DFT results

## Al2Ga2InP3Sb2 in C2, No. 5
HSE06 results
ΔH_f: -0.36 eV per atom

## Au3BiMg4 in R-3m, No. 166
r2SCAN+SOC results
remark: doubtful: it includes the strain energy of another functional's geometry
ΔH_f: -0.45 eV per atom

## Pb7S6Te in R-3m
HSE06 results
theoretical largest E_g near the Fermi energy: 0.860 eV
theoretical HOMO-LUMO gap: 0.860 eV

## As3CaSrZn2 in P-1, No. 2, neutral Ca-on-Sr antisite defect, 28-atom cell, μ_i = μ_i(pure element)
optB86b-vdW results
remark: doubtful: it includes the strain energy of another functional's geometry
energy of formation: 0.18 eV

## PtTe(101) surface in P42/mmc, No. 131, 3.4 Å thick layer
HISS+SOC results
remark: doubtful
theoretical E_gap: 0.26 eV
measured: bulk PtTe (orthorhombic): band gap 0 eV (a metal, no gap)

## RuTiV2(110) surface in F-43m, No. 216, 6.4 Å thick layer
mTASK results
density of states within about 0.2 eV of the Fermi energy: 1.250 states/eV per atom

## AlN6Sc4Y(100) surface in C2/m, No. 12, 9.5 Å thick layer
HSE06 results
conduction band minimum below the vacuum level: 2.16 eV

## NiSiZr in Pnma, No. 62, neutral Ni interstitial, 24-atom cell, μ_i = μ_i(pure element)
HSE06 results
remark: doubtful: it includes the strain energy of another functional's geometry
energy of formation: 2.19 eV

## Mg2Pt9Sb in P4/mmm, No. 123, substitutional Cd on the Mg site, substituted fraction x = 1/8
r2SCAN+SOC results
density of states within about 0.4 eV of the Fermi energy: 0.597 states/eV per atom

## Al3NiRhRu in P4mm, No. 99, substitutional Ga on the Al site (next to 6 Al, 4 Ni and 4 Ru), substituted fraction x = 1/12
r2SCAN+rVV10 results
substitutional energy: 0.64 eV

## Cu2MgS3SeSi in Cm, No. 8, substitutional O on the S site (site 1 of 2), substituted fraction x = 1/15
MACE-MPA-0+D3(BJ) (machine-learned potential) results
substitutional energy: -1.65 eV

## In3Sc2Sr in P4/mmm, No. 123
HSE06 results
density of states within about 0.4 eV of the Fermi energy: 0.514 states/eV per atom

## trinickel nitride in P6322, No. 182, substitutional Co on the Ni site, substituted fraction x = 1/18
r2SCAN+rVV10 results
substitutional energy: 0.37 eV

## AuSbSn in P213, No. 198, substitutional Ge on the Sb site, substituted fraction x = 1/8
HSE06 results
density of states within about 0.4 eV of the Fermi energy: 0.328 states/eV per atom

## STeTi in P2/m, No. 10, two-dimensional structure, 1 layer thick
r2SCAN+D3(BJ) results
nearest-neighbor distance averaged over all atoms: 2.534 Å
thickness between the outermost atoms: 3.738 Å
a-axis lattice constant: 3.478 Å
lattice constant b: 6.218 Å

## trimanganese dinitride(0001) surface in R-3c, No. 167, 9.1 Å thick layer
r²SCAN results
surface energy per unit area: 1.14 J m⁻²

## CoFe3Ni12 in Amm2, No. 38
SevenNet-0 (machine-learned potential) results
bulk elastic modulus: 185 GPa

## Co4Cu(0001) surface in R-3m, No. 166, 10.1 Å thick layer
PBEsol results
surface energy per unit area: 2.36 J m⁻²

## Co4RuZr5 in P4/mmm, No. 123
HSEsol results
theoretical E_gap: 0.00 eV

## Mg2C in Fm-3m, (110) surface, 11.5 Å film
SCAN results
remark: doubtful: it includes the strain energy of another functional's geometry
surface energy per unit area: 1.51 J m⁻²

## O6SnSr2Ti in Fm-3m, No. 225
AM05 results
G_VRH: 103.8 GPa
modulus of elasticity (Hill average): 257.9 GPa
Poisson's ratio (Voigt–Reuss–Hill average): 0.242
longitudinal acoustic velocity (polycrystalline average): 7.326 km/s
transverse wave speed c_T in a polycrystalline solid: 4.271 km/s
Θ_D (elastic): 603.3 K

## Ni7Cu2 in P-31m, neutral Cu vacancy, 27-atom cell, Ni-rich
PBEsol results
energy of formation: 1.72 eV

## Cl2Cs2F2Pb(100) surface in I4/mmm, No. 139, 9.7 Å thick layer
HSE06 results
ionization energy: 6.03 eV

## α-cristobalite GeO2 in P41212, (100) surface, 10.0 Å film
PBEsol results
conduction band minimum below the vacuum level: 5.06 eV